Computed values

K2UO4 (space group I4/mmm) by perturbation theory (r²SCAN) → clamped-ion permittivity ε$_∞$ used for AMSET transport calculations 3.6
B (space group Pnnm) by perturbation theory (r²SCAN) → clamped-ion permittivity ε$_∞$ used for AMSET transport calculations 11.2
orthorhombic perovskite CaZrS$_3$ by perturbation theory (r²SCAN) → clamped-ion permittivity ε$_∞$ used for AMSET transport calculations 8.2
scandium indium sulfide (Sc$_3$InS$_6$) (space group R3) by perturbation theory (r²SCAN) → clamped-ion permittivity ε$_∞$ used for AMSET transport calculations 7.6
AgInTeSe (space group Cc), temperature: 300, bands: hse06, carriers: holes, doping: 19 by perturbation theory (r²SCAN) → clamped-ion permittivity ε$_∞$ used for AMSET transport calculations 9.2
Cd4ZnSe5 (space group R3m) by perturbation theory (r²SCAN) → clamped-ion permittivity ε$_∞$ used for AMSET transport calculations 6.6
TeSe$_5$ (space group C2) by perturbation theory (r²SCAN) → clamped-ion permittivity ε$_∞$ used for AMSET transport calculations 12.8
K$_3$SbSe$_3$ (space group P2$_1$3) by perturbation theory (r²SCAN) → clamped-ion permittivity ε$_∞$ used for AMSET transport calculations 4.1
SnGeSe2 (space group Pmc21) by perturbation theory (r²SCAN) → clamped-ion permittivity ε$_∞$ used for AMSET transport calculations 14.2
CuCdVO4 (space group Cmcm) by perturbation theory (r²SCAN+U) → clamped-ion permittivity ε$_∞$ used for AMSET transport calculations 5.0
Ag$_2$GaAlSe$_2$S$_2$ (space group C2) by perturbation theory (r²SCAN) → clamped-ion permittivity ε$_∞$ used for AMSET transport calculations 6.3
MgAl$_2$GeN$_4$ (space group I$\bar{4}$2m) by perturbation theory (r²SCAN) → clamped-ion permittivity ε$_∞$ used for AMSET transport calculations 4.5
magnesium zinc sulfide (MgZnS$_2$) (space group Pna2$_1$), temperature: 900, bands: hse06, carriers: holes, doping: 19 by perturbation theory (r²SCAN) → clamped-ion permittivity ε$_∞$ used for AMSET transport calculations 4.5
AgCd$_2$GaSe$_2$S$_2$ (space group Cm) by perturbation theory (r²SCAN) → clamped-ion permittivity ε$_∞$ used for AMSET transport calculations 6.9
IrSbTe (space group P2$_1$3) by perturbation theory (r²SCAN) → clamped-ion permittivity ε$_∞$ used for AMSET transport calculations 17.8
aragonite-type LaBO$_3$ by perturbation theory (r²SCAN) → clamped-ion permittivity ε$_∞$ used for AMSET transport calculations 3.6
wurtzite CdS by perturbation theory (r²SCAN) → clamped-ion permittivity ε$_∞$ used for AMSET transport calculations 5.4
Mg2GeSiP4 (space group I-4) by perturbation theory (r²SCAN) → clamped-ion permittivity ε$_∞$ used for AMSET transport calculations 8.1
sulvanite-type Cu$_3$NbTe$_4$ by perturbation theory (r²SCAN) → clamped-ion permittivity ε$_∞$ used for AMSET transport calculations 9.4
Cu$_2$InGaTeS$_3$ (space group P1) by perturbation theory (r²SCAN) → clamped-ion permittivity ε$_∞$ used for AMSET transport calculations 9.1
Y3Au3Sb4 (space group I-43d) by perturbation theory (r²SCAN) → clamped-ion permittivity ε$_∞$ used for AMSET transport calculations 22.6
Sb2TeSe2 (space group R-3m) by perturbation theory (r²SCAN) → clamped-ion permittivity ε$_∞$ used for AMSET transport calculations 27.1
Ba$_3$Co(CN)$_3$ (space group P6$_3$/m) by perturbation theory (r²SCAN) → clamped-ion permittivity ε$_∞$ used for AMSET transport calculations 6.2
silver zinc indium selenide (AgZn$_2$InSe$_4$) (space group I$\bar{4}$2m) by perturbation theory (r²SCAN) → clamped-ion permittivity ε$_∞$ used for AMSET transport calculations 7.3
Ca$_6$Sn$_2$NF (space group Fm$\bar{3}$m), temperature: 600, bands: hse06, carriers: holes, doping: 19 by perturbation theory (r²SCAN) → clamped-ion permittivity ε$_∞$ used for AMSET transport calculations 14.4
cubic RuSe$_2$ by perturbation theory (r²SCAN) → clamped-ion permittivity ε$_∞$ used for AMSET transport calculations 16.4
aluminum sulfide (AlS) (space group R3m) by perturbation theory (r²SCAN) → clamped-ion permittivity ε$_∞$ used for AMSET transport calculations 5.1
Ga$_4$Sb$_3$As (space group P$\bar{4}$3m), temperature: 900, bands: hse06, carriers: electrons, doping: 19 by perturbation theory (r²SCAN) → clamped-ion permittivity ε$_∞$ used for AMSET transport calculations 15.0
potassium magnesium tin telluride (K$_2$MgSnTe$_4$) (space group I$\bar{4}$2m) by perturbation theory (r²SCAN) → clamped-ion permittivity ε$_∞$ used for AMSET transport calculations 6.3
magnesium cadmium zinc oxide (MgCdZn$_2$O$_4$) (space group Pc), temperature: 900, bands: hse06, carriers: electrons, doping: 19 by perturbation theory (r²SCAN) → clamped-ion permittivity ε$_∞$ used for AMSET transport calculations 4.1
magnesium mercury cadmium telluride (MgHg$_2$Cd$_2$Te$_5$) (space group I$\bar{4}$m2) by perturbation theory (r²SCAN) → clamped-ion permittivity ε$_∞$ used for AMSET transport calculations 8.8
Ag$_2$GaBTe$_4$ (space group I$\bar{4}$) by perturbation theory (r²SCAN) → clamped-ion permittivity ε$_∞$ used for AMSET transport calculations 10.2